{"compound": "amorphous oxide of Ga and Zn in the atomic ratio 1:1", "system": "Zn atom (bonded to 4 O; 3.03 Å from the defect) at an O vacancy (charge 0; the missing O was bonded to 4 Zn; nearest metals Zn at 1.8 Å, Zn at 1.8 Å, Zn at 1.9 Å, Zn at 3.0 Å and Ga at 3.3 Å)", "method": "LAK on r²SCAN geometries", "remark": "such values missed their lab check; a learned potential made the glass", "C_Q(⁶⁷Zn) [MHz]": -33.6}
{"compound": "amorphous Ga-Zn oxide (Ga:Zn = 1:5)", "system": "Zn atom (bonded to 4 O; to 5 O without the defect; 2.35 Å from the defect) at an O vacancy (charge +2; the missing O was bonded to 5 Zn; nearest metals Zn at 2.3 Å, Zn at 2.3 Å, Zn at 2.4 Å, Zn at 2.6 Å and Zn at 2.7 Å)", "method": "LAK on r²SCAN geometries", "remark": "such values missed their lab check; a learned potential made the glass; includes a lasting rearrangement of the glass; the sign means little, as η is near 1", "C_Q(⁶⁷Zn) [MHz]": -15.8}
{"compound": "amorphous oxide of In and Zn in the atomic ratio 1:5", "system": "Zn atom (bonded to 5 O; to 4 O without the defect; 2.28 Å from the defect) at interstitial H (charge -1; as a hydroxyl; nearest metals Zn at 2.3 Å, Zn at 2.5 Å, Zn at 2.5 Å, Zn at 2.5 Å and In at 2.8 Å)", "method": "r²SCAN", "remark": "such values missed their lab check; a learned potential made the glass; it may ionize in a larger cell; metals trap two of the electrons, and in HSE06 such forms are almost never as stable as charge +1; includes a lasting rearrangement of the glass", "C_Q(⁶⁷Zn) [MHz]": -18.4, "asymmetry ηQ of the quadrupole coupling tensor": 0.83}
{"compound": "amorphous InGaZnO_x (In/Ga/Zn molar ratio 1/3/6)", "system": "Zn atom (bonded to 4 O at 1.97 to 2.09 Å), pristine structure from quench run 8", "method": "r²SCAN with semicore states", "remark": "such values missed their lab check; a learned potential made the glass", "C_Q(⁶⁷Zn) [MHz]": 19.4}